Calculated properties

Formula, Space group, Theory, Remark, Result
Ba3La2Y2O9, No. 146, DFT-PBEsol, -, reciprocal of the direction-averaged inverse hole effective mass 1.289 m_0; G_VRH 40.54 GPa; Young's modulus (Voigt–Reuss–Hill average) 107.2 GPa; C11 159.8 GPa; C12 82.05 GPa; C13 58.83 GPa
Rb2HfCl4Br2, No. 139, DFT-PBEsol, doubtful, reciprocal of the direction-averaged inverse hole effective mass 1.311 m_0
Ba3P2Se8, R-3m, DFT-r2SCAN, -, reciprocal of the direction-averaged inverse hole effective mass 0.572 m_0
RbCd4P2As, No. 123, r²SCAN+SOC, -, reciprocal of the direction-averaged inverse hole effective mass 0.225 m_0
SrCaZnTeO6, No. 8, DFT-PBEsol, doubtful, reciprocal of the direction-averaged inverse hole effective mass 1.299 m_0
Na3IF2, No. 164, DFT-r2SCAN, doubtful, reciprocal of the direction-averaged inverse hole effective mass 0.555 m_0
Cs2Pb2I5Br, No. 38, BEEF-vdW, -, reciprocal of the direction-averaged inverse hole effective mass 0.278 m_0
MgZn2Hg2Te5, Imm2, DFT-PBEsol, -, reciprocal of the direction-averaged inverse hole effective mass 0.111 m_0; G_VRH 16.25 GPa; Young's modulus (Voigt–Reuss–Hill average) 43.35 GPa; Voigt-Reuss-Hill Poisson ratio ν_VRH 0.334; vL (polycrystal) 3.220 km s⁻¹